Relaxed structures from a DFT study of the reaction SiH2I2* → SiHI2* + H* on Si-terminated Mo3Si(110) precovered with 3.0 CO per nm²

They can include metastable forms and reference structures, such as a clean host or a free molecule. Learned potentials proposed many of the starting structures, and made any amorphous part.

A slab (C4Mo48O4Si24), relaxed in rev-vdW-DF2 with the first 32 atoms held:
80
Lattice="11.9807 0 0 -3.9936 11.2955 0 0 0 22.5" pbc="T T F"
Si 5.99 0 6
Si 9.984 1.412 6
Si 1.997 2.824 6
Si 5.99 4.236 6
Si -1.997 5.648 6
Si 1.997 7.06 6
Si 5.99 8.472 6
Si -1.997 9.884 6
Mo 0.499 0.706 6.865
Mo 3.494 0.706 6.865
Mo -0.499 3.53 6.865
Mo 8.486 3.53 6.865
Mo 4.493 6.354 6.865
Mo 7.488 6.354 6.865
Mo 0.499 9.178 6.865
Mo 3.494 9.178 6.865
Mo 7.987 0.706 7.729
Mo 5.99 2.118 7.729
Mo 3.994 3.53 7.729
Mo 1.997 4.942 7.729
Mo 0 6.354 7.729
Mo -1.997 7.766 7.729
Mo 7.987 9.178 7.729
Mo 5.99 10.589 7.729
Mo 1.498 2.118 8.594
Mo 10.483 2.118 8.594
Mo 6.489 4.942 8.594
Mo 9.485 4.942 8.594
Mo 2.496 7.766 8.594
Mo 5.491 7.766 8.594
Mo -1.498 10.589 8.594
Mo 1.498 10.589 8.594
Si 0.012 0.002 9.425
Si 3.984 1.416 9.437
Si 7.984 2.837 9.428
Si 0.002 4.226 9.438
Si 3.992 5.657 9.438
Si 7.991 7.046 9.428
Si 0.01 8.467 9.437
Si 3.981 9.881 9.425
Mo 9.419 0.614 10.312
Mo 6.516 0.815 10.317
Mo 5.395 3.481 10.313
Mo 2.537 3.605 10.321
Mo 1.457 6.278 10.321
Mo -1.401 6.403 10.313
Mo -2.523 9.068 10.317
Mo 6.555 9.27 10.312
Mo 9.975 3.508 11.149
Mo 6 6.375 11.149
Mo 0 10.589 11.148
Mo 1.988 0.686 11.16
Mo -0.017 2.088 11.152
Mo 7.987 4.942 11.157
Mo 4.011 7.796 11.152
Mo 2.006 9.197 11.16
Mo 7.549 2.212 12.069
Mo 8.425 7.672 12.068
Mo 4.448 10.54 12.115
Mo 7.533 10.639 12.116
Mo 0.402 4.792 12.237
Mo 3.593 5.092 12.237
Mo 4.396 1.986 12.265
Mo -0.402 7.897 12.265
Si 6.043 0.06 12.684
Si 9.936 1.342 12.688
Si 2.039 2.879 12.662
Si 5.946 4.154 12.66
Si -1.952 5.729 12.661
Si 1.955 7.004 12.663
Si 6.038 8.541 12.688
Si -2.049 9.823 12.684
C 4.51 1.968 14.287
C 0.389 4.786 14.261
C 3.62 5.094 14.26
C -0.52 7.908 14.287
O 4.552 1.945 15.442
O 0.371 4.77 15.416
O 3.647 5.109 15.416
O -0.565 7.926 15.442
